## tetragonal Ir2TiCaSi in I-4m2
DFT-r2SCAN results
mean imaginary part of the interband dielectric function from 800 to 2500 nm: 24